First-principles data

[LDA + Kubo-Greenwood on PBEsol geometries] TiSi2 in Fddd, No. 70, nickel atoms randomly occupying titanium lattice sites, 2.9 per 100 lattice sites, or 9% of the Ti sites, atoms at rest, averaged over directions: residual resistivity = 114 μΩ cm, residual resistivity per defect concentration = 40 μΩ cm per % of sites